Formula  Symmetry  Case  Method  Remark  Result
reaction Ru(tmm)(CO)3* → Ru(tmm)(CO)2* + CO* on Al-terminated RuAl(100) precovered with 3.1 CH3CH(CH2)CH3 per nm²  -  1.61 nm² cell, tmm: trimethylenemethane  harmonic transition-state theory on rev-vdW-DF2  this method missed its lab check on clean surfaces' barriers; any barrier to entering the layer is left out; may be too fast, as any rise to the separated fragments isn't counted  log10 γ (reaction probability per gas-phase collision with the surface, no blocking by the layer, 300 °C) -1.9
zinc-blende InP  F-43m  Cd on In's site next to interstitial H, charge 0  r²SCAN  -  QTAIM charge of a single P atom 2.5 Å away from the defect centre -0.10 e; mean Bader charge per atom for 3 P atoms lying 2.8 Å from the defect center -0.82 e; mean Bader charge per atom for 3 In atoms lying 3.9 Å from the defect center 0.82 e; mean Bader charge per atom for 4 In atoms lying 4.2 Å from the defect center 0.83 e; mean Bader charge per atom for 3 In atoms lying 4.6 Å from the defect center 0.81 e
reaction ZrF* + H* → Zr* + HF* on Al-terminated D023-ZrAl3(110)  -  -  RPBE//rev-vdW-DF2  the saddle is only one stage's, and another may be higher; DFT didn't follow the whole path  reaction barrier referenced to the separately adsorbed reactants 2.55 eV
Langmuir–Hinshelwood step Hf(N(CH₃)₂)* + H* → Hf* + HN(CH₃)₂* on HfN(100) (Hf/N termination)  -  -  RPBE//rev-vdW-DF2  this method puts whole depositions too far uphill  reaction energy E_rxn, non-interacting separate adsorbates 1.31 eV
Ru(chd)(CO)₃* → Ru(cyclo[CH₂CHCHCHCHCH])(CO)₃* + H* (chd = 1,3-cyclohexadiene) on Ru(101̄5) with a preadsorbed NH layer of 5.9 per nm²  -  1.69 nm² cell, chd: 1,3-cyclohexadiene  RPBE//rev-vdW-DF2  the layer rearranges into a higher form than its reference, and a lower one may exist; the search may have missed a lower arrangement of the layer; DFT didn't follow the whole path  E_a,app (from the gas-phase reactant) 1.21 eV
B-O bond cleavage in the borosilicate glass cluster model BF₂-OSi(OH)₃ by HF together with H₃PO₄ in aqueous solution  -  explicit solvation by 3 extra waters, 1 molar etchant in preassociated form, associative channel  PBE0-D3(BJ)/SMD//B3LYP-D4  this method missed its lab check; the change with temperature is unreliable; rough, as its top isn't a saddle  log10 of the per-bond transition state theory rate in s⁻¹ at 80 °C with 1 M preformed etchant complex 0.4; log10 of the per-bond transition state theory rate in s⁻¹ at 160 °C with 1 M preformed etchant complex 3.1
BN  #216  native nitrogen interstitial, net magnetization 1 μB (q = 0), 0 μB (q = -1)  r²SCAN  the carrier changes its orbital on the way; such barriers missed their lab check, and real ones can be far lower  ΔE_b for electron capture, q = 0 (classical, from potential energy curves along the configuration coordinate) 0.85 eV; ΔE_b for e⁻ capture (Marcus), initial charge state 0 0.88 eV; nonradiative hole capture barrier in the Marcus approximation, charge state -1 before capture 1.69 eV
P  #64  orthorhombic black phosphorus, a < c < b setting, relaxed uniaxial [100] tension  r2SCAN+rVV10  -  minimum eigenvalue of the acoustic tensor at 15% tensile strain 20.0 GPa; minimum eigenvalue of the acoustic tensor at 20% tensile strain 19.8 GPa
amorphous GaZnO_x (Ga/Zn = 1/1)  -  O atom (bonded to 2 Ga and 2 Zn; 3.11 Å from the defect) at interstitial H (charge -1; as a hydroxyl; nearest metals Zn at 2.2 Å, Zn at 2.4 Å, Ga at 2.5 Å, Ga at 3.0 Å and Ga at 3.0 Å)  LAK on r2SCAN geometries  such values missed their lab check; a learned potential made the glass; metals trap two of the electrons; includes a lasting rearrangement of the glass; the sign means little, as η is near 1  ¹⁷O quadrupole coupling constant (C_Q) -2.77 MHz
PtAl2  Fm-3m  fluorite-type structure, under a constant hydrostatic tension of 2 GPa, in tension along [100], other stresses relaxed, stress and strain counted from the hydrostatic state  r²SCAN  past the first instability in r2SCAN  spacing of the Al-Al neighbours stretched most by the load at 40% strain in tension 4.149 Å; spacing of the Al-Al neighbours stretched most by the load at 42.5% strain in tension 4.223 Å; spacing of the Al-Al neighbours stretched most by the load at 45% strain in tension 4.297 Å; spacing of the Al-Al neighbours stretched most by the load at 47.5% strain in tension 4.372 Å; spacing of the Al-Al neighbours stretched most by the load at 50% strain in tension 4.446 Å; spacing of the Al-Al neighbours stretched most by the load at 52.5% strain in tension 4.520 Å
amorphous In-Ga-Zn-O (In:Ga:Zn = 2:1:2)  -  O atom (bonded to 4 In; 3.75 Å from the defect) at an O vacancy (charge +2; the missing O was bonded to 1 In, 1 Ga and 1 Zn; nearest metals Zn at 2.7 Å, Zn at 2.7 Å, Ga at 2.8 Å, In at 3.1 Å and Ga at 3.6 Å)  r²SCAN  such values missed their lab check; a learned potential made the glass; includes a lasting rearrangement of the glass  ¹⁷O quadrupole coupling constant (C_Q) -3.38 MHz; electric field gradient asymmetry parameter 0.69
W diffusion along the Σ5 (210)[001] symmetric tilt grain boundary in fcc Ir  -  -  GGA-PBEsol  the same calculation in r2SCAN missed its lab check  W–V pair migration energy along [001] (Ir sites) 1.71 eV; W–V pair migration energy along [12̄0] (Ir sites) 2.04 eV; migration activation energy E_m of interstitial(cy) W parallel to [001] 1.71 eV; migration activation energy E_m of interstitial(cy) W parallel to [12̄0] 2.09 eV
cubic Y₂O₃  -  yttrium vacancy complexed with a zirconium substitutional on yttrium, charge -1, spin 1/2, on the Y site with 6 O at a mean 2.28 Å and the Y site with 6 O at a mean 2.28 Å, about C1 symmetry, nucleus: O with 3 Y at 2.15 to 2.20 Å, 3.19 Å from the atom with the most spin  r2SCAN on HSE06 geometries  this charge is never the stable one  oxygen-17 quadrupole coupling constant (QCC) -1.87 MHz; spin-up minus spin-down electron count in the atom's Voronoi cell 0.044 electrons
glassy Zr₂Al₂O₇  -  one triplet O2 molecule  PBE0-D3(BJ) on r2SCAN+rVV10 geometries  not checked against measurements; a learned potential made the glass; the search can miss sites where the gas takes an electron or reacts; for the intact gas, which may also react with the glass; may be too low, as a cell with no path isn't counted; in some cells the gas is partly an ion, which semilocal DFT favours, or some of the gas's spin passes to the glass, or a lower path may be missing  activation energy for permeation, from the gas phase to the top of the easiest path through the glass (median of 3 cells) 4.61 eV; energy barrier for diffusion along the easiest path through the glass (highest point minus lowest-energy site, median of 3 supercells) 3.63 eV
RuTi  Pm-3m  Si migration by the vacancy mechanism, on Ti's site, paired with a vacancy of Ti, rich limits set by the pure elements or spontaneous vacancies, ignoring other compounds  r²SCAN  this method missed its lab check; an upper bound; diffusion in real samples may be far faster  activation energy of diffusion with equilibrium vacancies, Ru-rich 4.89 eV; activation energy of diffusion with equilibrium vacancies, Ti-rich 6.59 eV
amorphous In-Zn oxide (In:Zn = 1:3)  -  O atom (bonded to 1 In and 3 Zn; 3.97 Å from the defect) at interstitial H (charge -1; as a hydroxyl; nearest metals Zn at 2.5 Å, In at 2.5 Å, Zn at 2.6 Å, In at 2.7 Å and Zn at 2.7 Å)  r²SCAN  not checked against measurements; a learned potential made the glass; it may ionize in a larger cell; metals trap two of the electrons, and in HSE06 such forms are almost never as stable as charge +1; without the cell's charged background, about 0.2 eV higher per unit of positive charge; with the core hole its sign may differ  O 1s XPS binding energy shift (initial-state approximation) referenced to the mean of all O sites in the defect-free film 0.32 eV; initial-state O 1s core-level binding energy shift relative to the same atom in the defect-free structure 0.22 eV